DFT results

We ran RPBE on rescaled r2SCAN geometries on the Mg_Ru-O_i pair in Ru (space group P6₃/mmc, No. 194) (96-site supercell, 1.79 Å apart, sharing no host neighbours, O beside 3 Ru) (remark: not checked against measurements) and found that its binding energy (positive if they attract) is 1.017 eV. We ran RPBE on rescaled r2SCAN geometries on the O-S interstitial pair in Al₂Cu (space group I4/mcm, No. 140) (θ phase structure, 96-site supercell, 4.91 Å apart, sharing no host neighbours, O beside 4 Al, S beside 4 Al) (remark: not checked against measurements; the lone S has another site of nearly the same energy) and found that its binding energy (positive if they attract) is -0.021 eV. We ran r2SCAN+rVV10 on one Re atom on free-standing monolayer 1H-MoTe2 with one Te vacancy in the upper face (remark: this method missed its lab check) and found that its binding energy (at its deepest site, against the free atom, positive if bound) is 5.95 eV, its energy relative to bulk Re (at its deepest site) is 2.01 eV and its energy relative to an adatom on the pristine sheet (at its deepest site) is -4.46 eV. We ran RPBE on rescaled r2SCAN geometries on the N-P pair (interstitial N and P on Mo's site) in Mo (space group Im-3m) (108-site supercell) (remark: not checked against measurements; the interaction reaches far, so further shells and periodic images may matter) and found that its binding energy (of the most stable configuration found, positive if they attract) is 0.609 eV. When the substitutional Co-Ti pair (both on Cu sites) in Cu (space group Fm-3m, No. 225) (108-site supercell, 2.48 Å apart, on lattice sites 2.53 Å apart, sharing 4 host neighbours, antiparallel moments) is calculated with RPBE on rescaled r2SCAN geometries (remark: the same calculation in r2SCAN missed its lab check on indium's pairs in Cu and Ag; the functionals find different magnetic states), the binding energy (positive if they attract) is 0.385 eV. We ran r²SCAN on the O-S pair (O off-centre on a vacant Ir site and S off-centre on a vacant Ir site) in Ir (space group Fm-3m) (108-site supercell, 5.41 Å apart, on lattice sites 4.72 Å apart, sharing no host neighbours, O beside 3 Ir, S beside 4 Ir) (remark: this method missed its lab check on indium's pairs in Cu and Ag; may include binding to the vacancies beside the guests) and found that its binding energy (positive if they attract) is 0.035 eV. When the Ti_Al-B_i pair in Al (space group Fm-3m, No. 225) (108-site supercell, 2.18 Å apart, sharing 4 host neighbours, B beside 5 Al) is calculated with PBEsol on rescaled r2SCAN geometries (remark: not checked against measurements; the interaction reaches far, so further shells and periodic images may matter), the binding energy (positive if they attract) is 0.297 eV. When the Mn_Co-C_i pair in Co (space group Fm-3m, No. 225) (108-site supercell) is calculated with RPBE on rescaled r2SCAN geometries (remark: not checked against measurements), the binding energy (of the most stable configuration found, positive if they attract) is 0.113 eV. When a pair of carbon interstitials in AlRu (space group Pm-3m, No. 221) (CsCl type structure, 108-site supercell) is calculated with PBEsol on rescaled r2SCAN geometries (remark: not checked against measurements), the binding energy (of the most stable configuration found, positive if they attract) is -0.045 eV. When the Al_Si–C_Ni pair with C off-center in NiSi (space group Pnma, No. 62) (MnP type structure, 96-site supercell) is calculated with r²SCAN (remark: not checked against measurements; may include binding to the vacancy beside C; the interaction reaches far, so further shells and periodic images may matter), the binding energy (of the most stable configuration found, positive if they attract) is 0.290 eV.